First-principles data

At the PBE level, an atomically thin sheet of ZrTiSn2S8 shows a hole effective mass (harmonic mean over directions) of 0.667 m_e.
At the rSCAN level, tetragonal Cd4HgSe5 (I-4m2) shows a hole effective mass (harmonic mean over directions) of 0.165 m_e.
According to RPBE, tetragonal SrPbTi2O6 (P4/mmm) (-1.2% biaxial strain parallel to (001)) has a hole effective mass (harmonic mean over directions) of 1.465 m_e.
According to LDA, MgZn3Te4 (P63mc) (on the lattice of Zn3CdTe4) has a hole effective mass (harmonic mean over directions) of 0.265 m_e.
According to r2SCAN, orthorhombic Sc2InAlN4 (Pmmm) (under 20 GPa) has a hole effective mass (harmonic mean over directions) of 0.460 m_e.
According to AM05, rhombohedral SrIn2TiO6 (R32) (in the unit cell of SrLa2TiO6) has a hole effective mass (harmonic mean over directions) of 0.888 m_e.
According to LAK, GdVO4 (I41/amd) (-2% biaxial strain in the (110) plane) (remark: doubtful) has a hole effective mass (harmonic mean over directions) of 6.504 m_e.
According to PBE+D3(BJ), trigonal Ga4TeSeS2 (P3m1) has a hole effective mass (harmonic mean over directions) of 0.246 m_e, an isotropic shear modulus μ (Hill approximation) of 19.91 GPa, a polycrystalline Young's modulus (Hill) of 49.53 GPa, an elastic stiffness constant C11 of 92.84 GPa and an elastic stiffness constant C12 of 24.36 GPa.
According to LDA, tetragonal chalcocite (Cu2S) has a hole effective mass (harmonic mean over directions) of 1.005 m_e. In experiments on Cu2S (P21/c), the hole mass is 1.82 m_e (2.2e+19 carriers per cm³, 300 K, undoped).
At the PBEsol level, ScGa2Al3N6 (Cm) (remark: doubtful) shows a hole effective mass (harmonic mean over directions) of 2.212 m_e.
According to PBEsol, orthorhombic Ca3ZnF8 (Cmmm) (-1.2% biaxial strain parallel to (100)) (remark: doubtful) has a hole effective mass (harmonic mean over directions) of 4.018 m_e.
At the r2SCAN level, double perovskite Ca2TiSiO6 (remark: doubtful) shows a hole effective mass (harmonic mean over directions) of 1.053 m_e.